DFT results

crystal; space group; case; method; remark; result
TaF5 adsorbed at the bare (110) facet of NiAl; -; non-dissociative adsorption, θ = 1.08 nm⁻²; vdW-DF2; -; d_min(Ta_ads-Ni_surf) 2.56 Å
Ge; -; substitutional iridium dopant (IrGe); DD-RSH-CAM; "an unsure finite-size correction; unreliable, as a larger cell changes the relaxation energy greatly; this method missed its lab check on levels"; average phonon energy for electron capture in charge state 0 18 meV
gas-phase dissociation Hf(EtCp)(NMe2)2⁺ (rearranged) → Hf(EtCp)(NMe2) + NMe2⁺; -; -; ωB97M-V//ωB97X-D3(BJ); "not checked against measurements; spin-contaminated; a ground state's spin is unsure; the ion is taken intact, though it has a lower isomer"; energy of dissociation at 0 K 7.86 eV
amorphous SiO2 with 4.1 OH per nm²; -; "reaction O-H* + (O)2AlCl* → (O)3Al* + HCl (later ligand exchange; following O-H* + AlCl3 → O-AlCl2* + HCl and then O-H* + O-AlCl2* → (O)2AlCl* + HCl; the grafted Al is bonded to two O and one OH of the surface), 1.45 nm² cell"; r²SCAN+rVV10; one patch of a glass that a learned potential made; "Bader charge on the reacting O atom in the transition state -1.65 e; Bader charge on the reacting H atom in the transition state 0.41 e; Bader charge on the reacting Al atom in the transition state 2.57 e; Bader charge on the reacting Cl atom in the transition state -0.42 e"
reaction Rh(acac)(cod)* → Rh(cyclo[CH2CH2CHCHCH2CHCHCH])(acac)* + H* on Rh(111) precovered with 10.2 H per nm²; -; 1.57 nm² cell, acac: acetylacetonate, cod: 1,5-cyclooctadiene; r²SCAN+rVV10//rev-vdW-DF2; "the same calculation in rev-vdW-DF2 missed its lab check on clean surfaces' barriers; the slab's lower magnetic state isn't used"; forward activation barrier from the adsorbed reactant 0.88 eV
MoSi2; I4/mmm; free-standing 0.23 nm thick (110) film, 1 atomic layer; RPBE on rescaled r²SCAN geometries; this method missed its lab check on elements' work functions; work function 4.59 eV
free-standing (110) film of 10 cation layers cut from zinc blende (F-43m) ZnO; -; indices based on a 4.5 × 4.5 × 4.5 Å unit cell, bare surfaces; r²SCAN on r²SCAN+rVV10 geometries; not checked against measurements; "E_surf (mean of both faces) 1.2 J/m^2; total energy minus that of bulk wurtzite (B4, P63mc) 228.2 meV per cation; energy of the crystal that it was cut from relative to the bulk wurtzite (P63mc) phase 17.6 meV per cation; size of the vacuum-level shift from one face to the other 0.00 eV"
transition state of the gas-phase ligand exchange Mo(CH2CHCH2)Cp(CO)2 + AlH3 → MoHCp(CO)2 + AlH2(CH2CHCH2); -; S = 0 pathway, step 1 of 2; ωB97X-D3(BJ); -; "aluminum–carbon distance for the bond that the reaction forms 2.16 Å; Mayer bond order of the Al–C bond formed in the reaction 0.55"
bare Cu(111); -; band of the in-plane vibration of H bonded to three Cu (2 modes per cell) at the reacting site after the step EtSH → SEt* + H* (EtSH dissociates at a bond to H), 0.9 nm² cell; rev-vdW-DF2; "not checked against measurements; the product may have lower forms"; out-of-plane IR intensity per cell 0.2 km/mol
a-HfF4; -; reaction Hf* + 4 F* + 2 HCOOH(g) → Hf vacancy + HfF2(HCOO)2(g) + 2 HF(g) at a top Hf atom (originally bonded to 6 F), surface area of 1.39 nm² per cell; HSE06-D3(BJ)//r²SCAN+rVV10; "r2SCAN+rVV10 missed its lab check on which materials etch; one site of one small amorphous model"; overall reaction energy per removed atom 3.06 eV
otherwise H-covered Si0.75Ge0.25(001)-2×1, strained to the lattice of Si (−1.0%); -; reaction Si2H6(g) → SiH3* + SiH3* (dissociative adsorption) at the two atoms of one dimer (bare Si and bare Si), 2.36 nm² cell; RPBE//r²SCAN+rVV10; "r2SCAN+rVV10 missed its lab check on barriers; one random arrangement of the alloy"; "surface reaction barrier from the adsorbed reactant, E_act 0.55 eV; transition state energy with respect to the isolated reactants 0.71 eV; energy barrier of the reverse step 2.56 eV; overall activation energy, largest rise from any state to a later one 0.71 eV"
O at the Al Σ3 (112)[1-10] symmetric tilt GB (fcc); -; Γ = 1/0.78 atoms/nm²; RPBE; only its sign in r2SCAN was checked against measurements; Rice-Wang change in work of separation per solute atom, solute at its most stable site on either fracture surface (negative if embrittling) -0.68 eV
pristine TiN(100); -; "reaction MoCp2H2 → MoH2(C5H5)* + C5H5* (MoCp2H2 = bis(cyclopentadienyl)dihydridomolybdenum) at a full inhibitor layer of butanethiol (bound by BuSH → C4H9S* + ½ H2; 5.6 per nm²), less one molecule per cell,, 1.78 nm² supercell, gas pressure 10 Pa"; transition-state theory on r²SCAN+rVV10; "not checked against measurements; from a constrained structure, not a true saddle; the inhibitors move aside, over an unknown barrier; the reference layer relaxed to a lower form; with estimated vibrations"; "log10 of the prefactor of the reaction from the adsorbed state in s⁻¹ at 250 °C 12.3; log10[k(250 °C)/s⁻¹] for the adsorbed precursor state reacting -21.6"
Rh_Al in CuAl2(001) (θ phase, Al termination, depth 2.3 Å); -; -; BEEF-vdW on rescaled rev-vdW-DF2 geometries; the same calculation in rev-vdW-DF2 missed its lab check on pure metals; "E_f(Rh_Al) with respect to solid Rh and Al -0.93 eV; segregation energy relative to the equivalent site 4.7 Å below the surface (negative if this site is favored) 0.01 eV"
amorphous phase of In-Ga-Zn-O with 3:2:1 cation stoichiometry; -; "O atom (bonded to 3 In; 3.07 Å from the defect) at interstitial H (charge -1; as a hydroxyl; nearest metals Ga at 2.4 Å, In at 2.8 Å, In at 2.9 Å, In at 3.1 Å and Ga at 3.1 Å)"; HSE06 on r²SCAN geometries; "such values missed their lab check; a learned potential made the glass; metals trap two of the electrons, and in HSE06 such forms are almost never as stable as charge +1; includes a lasting rearrangement of the glass"; oxygen-17 quadrupolar coupling C_Q 6.21 MHz
methyl-terminated OSG (SiCOH) with Me/Si ≈ 0.67 (Si27C18O45H54 cell); -; reaction Si-CH3 + NH3 → Si-NH2 + CH4 of one molecule with one Si-CH3 bond, for one 1.83 Å Si–C bond selected for low product energy, attacked Si coordinated by 3 O and 1 C, leaving C by 3 H and 1 Si, at 110°, 111° and 113° to the breaking bond; transition-state theory on r²SCAN+rVV10; "not checked against measurements; the glass is a bond-switching model; may be several orders of magnitude too high; no tunnelling or back reaction"; "log₁₀ of the elementary-step rate constant in s⁻¹ once the molecule has reached the bond, at 25 °C -23.5; log₁₀ of the pseudo-first-order rate constant per bond in s⁻¹, in equilibrium with gas at 1 bar and 25 °C -26.7"
gas-phase reaction TiCl3(OEt) → TiCl3(OH) + C2H4; -; -; ωB97M-V//PBE0-D3(BJ); not checked against measurements; "enthalpy of activation at 298 K (one step) 228.5 kJ mol⁻¹; ΔG‡ (298 K, 1 bar), one step 227 kJ mol⁻¹; ΔG‡ (500 K, 1 bar), one step 226 kJ mol⁻¹; ΔG‡ (700 K, 1 bar), one step 224 kJ mol⁻¹"
AlAs; -; oxygen–hydrogen defect pair (O_As–H_i), charge 0, Cs symmetry, local vibrational mode: the highest of 10 found about its light atoms, mainly a stretch of Al-H; RPBE at r²SCAN's lattice; "further local modes may be missing; rough, as the stretch pulls hard on its neighbours"; harmonic frequency calculated in the 64-atom host supercell with one k-point 1631 cm⁻¹
oxygen vacancy in amorphous gallium–zinc oxide (Ga:Zn atomic ratio 1:5); -; average over sites; HSE06 (relaxed in HSE06) + transition-state theory with r²SCAN prefactors; "a learned potential made the glass; not checked against measurements"; "log₁₀ Γv (Γv in s⁻¹), minimum-barrier vacancy hop, charge +2, T = 100 °C 2.4; log₁₀ Γv (Γv in s⁻¹), minimum-barrier vacancy hop, charge +2, T = 250 °C 5.5; log₁₀ Γv (Γv in s⁻¹), minimum-barrier vacancy hop, charge +2, T = 400 °C 7.2"
C; Fd-3m; W on C's site, charge +1, 1 unpaired electron; r²SCAN; rough, as its electronic state depends on the k-points; distance of the tungsten atom from its nominal lattice position 0.02 Å
InP(110) slab, initially bare, with F surface coverage of 12.2 atoms per square nanometre; -; reaction HF(g) → F(surface) + 1/2 H2(g), surface area of 1.47 nm² per cell; r²SCAN+rVV10; "this method missed its lab check on metals; a rebuilt layer, which a real surface needn't reach"; integral reaction energy at this coverage, averaged from zero coverage -0.73 eV
reaction Si2H6* → 2 SiH3* on Si-terminated NiSi2(111) precovered with 3.3 acac per nm²; -; 1.54 nm² cell, acac: acetylacetonate; optB88-vdW//rev-vdW-DF2; "the same calculation in rev-vdW-DF2 missed its lab check on clean surfaces' barriers; the clean surface's cell may differ in width"; change in transition-state energy from the clean surface, with both energies relative to the gas 0.46 eV
unsupported slab model of β-Ga2O3(100) built from 6 cation layers of the C2/m crystal; -; indices based on a 12.2 × 3.0 × 5.8 Å unit cell, 2×1 supercell, coverage of 1 NH3 per 35 Å² on each side; r²SCAN+rVV10; "the same calculation in HSE06 missed its lab check; sensitive to the arrangement of H; the k-mesh can miss a band edge"; average bulk-referenced IP of the two surfaces 4.69 eV
wurtzite GaN; P63mc; O on N's site next to interstitial H, charge 0, Cs symmetry, local vibrational mode: the 3rd highest of 4; r²SCAN; -; "fractional contribution of the defect's hydrogen atom to the kinetic energy of the mode 0.91; polar angle θ of the displacement relative to c (defect H) 26 deg"
amorphous In-Ga-Zn oxide (In:Ga:Zn = 2:2:1); -; "In atom (neighbours O at 2.11, 2.16, 2.16, 2.17, 2.28 and 2.39 Å; nearest metal Ga at 3.06 Å; 2.95 Å from the defect) at interstitial H (charge 0; as H on metal; nearest metals Zn at 1.7 Å, Ga at 1.9 Å, In at 2.9 Å, Ga at 3.1 Å and In at 3.1 Å)"; HSE06 on r²SCAN geometries; "a learned potential made the glass; the structure isn't a minimum in HSE06; this form is never the stable one in HSE06"; "s contribution to the local spin moment in the PAW sphere -0.002 electrons; np↑ − np↓ within the atomic PAW sphere -0.002 electrons; d-orbital spin population in the atom's PAW sphere -0.001 electrons"
gas-phase dissociative electron attachment e⁻ + nOctSH → CH3CH2CH2CH2CH2CH2CH2⁻ + CH2SH; -; parent molecule: 1-octanethiol; r²SCAN-D4//ωB97X-D3(BJ); not checked against measurements; thermochemical threshold at 0 K 3.23 eV
Ni; -; substitutional titanium dopant (TiNi); RPBE; this method missed its lab check; triply degenerate eigenvalue of the elastic dipole tensor (> 0 for dilatation of the crystal) 4.1 eV
As substituting for Si at the coincidence interface of C54 TiSi2(001) with bcc Ta(110); -; area per solute atom 1.18 nm², surface unit cell ratio 6:15, rotation angle 10.7°, Ta strain 1.6% and 0.2%, axis convention a < b < c; r²SCAN; "not checked against measurements; an idealized interface, with no sites tried inside the Ta"; E_seg,min (from a substitutional site in bulk TiSi2, negative if bound) -0.36 eV
a-Al2O3 with W(110) top and bottom electrodes; -; "Al atom (bonded to 4 O at 1.77 to 1.85 Å; 3.6 Å into the amorphous Al2O3 from the electrode's outer plane) in a stack"; LAK ΔSCF on r²SCAN geometries; "atoms' shifts narrowly missed their lab check; one small model of the interface; the stack has a lower, rebuilt form; the shift's zero is unsure by a few tenths of an eV; the frozen core made Al's shifts 12% off in test molecules"; Al 2p XPS chemical shift referenced to the average binding energy of amorphous Al2O3 sites 3 to 5.5 Å from the metal 0.21 eV
wurtzite AlN with Zn on 12.5% of the cation sites and compensating vacancies on 4.17% of the N sites; -; stress-free, one quasi-random Al42Zn6N46 cell, uniform polarization reversal through the layered hexagonal structure; r²SCAN; not checked against measurements; "switching barrier Eb 214.6 meV per formula unit; relative energy of the reversed state (initial state = 0, dopants not redistributed) 20.9 meV per formula unit"
isolated neutral Cu–Pt diatomic system; -; spin-polarized (unrestricted), lowest state found; scalar-relativistic r²SCAN; -; "⟨S²⟩ at 0.35 Å 0.75; ⟨S²⟩ at 0.4 Å 0.75; ⟨S²⟩ at 0.45 Å 0.76; ⟨S²⟩ at 0.5 Å 0.76; ⟨S²⟩ at 0.6 Å 0.76; ⟨S²⟩ at 0.7 Å 0.76"
a-InGaZnO4 model prepared by cooling at 270 K/ps; -; "In atom (neighbours O at 2.04, 2.13 and 2.26 Å; nearest metal Ga at 3.26 Å; 3.55 Å from the defect) with the most spin in its sphere at an O vacancy holding one H (charge 0; as H on metal; the missing O was bonded to 2 In, 1 Ga and 1 Zn; nearest metals Ga at 1.8 Å, Zn at 1.8 Å, In at 2.3 Å, In at 3.5 Å and In at 3.6 Å)"; HSE06 on r²SCAN geometries; "not checked against measurements; a learned potential made the glass; this method's Ga and In couplings were 30 to 70% too small in two measured radicals; the isotropic part lacks core polarization; this form is never the stable one in HSE06"; "¹¹⁵In hyperfine tensor average (Axx + Ayy + Azz)/3 4895 MHz; ¹¹⁵In HFCC (smallest-magnitude principal component) 4797 MHz; principal ¹¹⁵In hyperfine coupling constant of intermediate magnitude 4800 MHz; largest-magnitude eigenvalue of the In-115 hyperfine matrix 5087 MHz"